1. orthorhombic Ba1 K2 Si4 [Ima2], +2.4% uniaxial strain along [010], other dimensions held: PBE energy relative to the unstrained cell 1.706 meV/atom, uniaxial stress, positive in tension 0.714 GPa